{"compound": "isolated system of one neutral helium atom and one neutral osmium atom", "system": "pair energy minus the sum of the isolated-atom energies, lowest state found", "method": "scalar-relativistic ωB97M-V", "remark": "not checked against measurements", "interaction energy at a separation of 0.35 Å [eV]": 688.2, "interaction energy at a separation of 0.4 Å [eV]": 485.8, "interaction energy at a separation of 0.45 Å [eV]": 349.2, "interaction energy at a separation of 0.5 Å [eV]": 254.9}
{"compound": "reaction NH* + O* → OH* + N* on Si-terminated C54-TiSi2(111)", "method": "RPBE//rev-vdW-DF2", "remark": "not checked against measurements", "reaction energy at infinite separation of the adsorbed species [eV]": 0.39}
{"compound": "a-Si3N4 surface bearing 4.3 NH2 groups and 4.3 NH groups per nm²", "system": "reaction Ru(tmm)(CO)3 → Ru(tmm)(CO)2* + CO (Ru(tmm)(CO)3 = tricarbonyl(trimethylenemethane)ruthenium) at a full inhibitor layer of HCOOH (bound by HCOOH + NH2* → CHO2* + NH3; 4.3 per nm²), less one molecule per cell,, lateral cell area 1.16 nm², under 10 Pa of gas", "method": "transition-state theory on r2SCAN+rVV10", "remark": "not checked against measurements; an unconfirmed saddle; its edge-sharing tetrahedra may be unusually reactive; one patch of a glass that a learned potential made; the separated products may be too high; the slab has a lower form; with estimated vibrations", "lg(r_net / s⁻¹) per site, competing pathways excluded, T = 150 °C": -13.4, "lg(r_net / s⁻¹) per site, competing pathways excluded, T = 250 °C": -10.9, "lg(r_net / s⁻¹) per site, competing pathways excluded, T = 350 °C": -9.1}
{"compound": "GaF3(01-12) at its fivefold site", "system": "reaction Ga(CH3)3* → Ga vacancy + Ga(CH3)3(g) at a top Ga atom (originally bonded to 5 F), 2.01 nm² cell", "method": "rev-vdW-DF2//r2SCAN+rVV10", "remark": "not checked against measurements; a state may be metastable", "desorption energy of the etching product [eV]": 1.73}